crystal & system & method & remark & energy relative to the polar phase under an electric field of -2 V/nm [meV per 5-atom cell] & energy relative to the polar phase under an electric field of -1 V/nm [meV per 5-atom cell] & energy relative to the polar phase under an electric field of -0.4 V/nm [meV per 5-atom cell] & energy relative to the polar phase under an electric field of 0 V/nm [meV per 5-atom cell] & energy relative to the polar phase under an electric field of 0.4 V/nm [meV per 5-atom cell] & energy relative to the polar phase under an electric field of 1 V/nm [meV per 5-atom cell] \\
\hline
α-In2Se3-type monolayer of Ga2S3 at the transition state of uniform reversal with its dipole opposite to the polar form's & the polar form is taken with its fourfold metal below and sixfold above, in an applied vertical field D/ε0, positive upward, atoms held fixed & r2SCAN+rVV10 & not checked against measurements & 115.38 & 103.86 & 96.94 & 92.32 & 87.69 & 80.75 \\
α-In2Se3-type monolayer of In2Se3 at the transition state of uniform reversal with its dipole like the polar form's & the polar form is taken with its fourfold metal below and sixfold above, in an applied vertical field D/ε0, positive upward, atoms held fixed & DFT (LDA) & not checked against measurements & 42.59 & 40.17 & 38.76 & 37.84 & 36.94 & 35.61 \\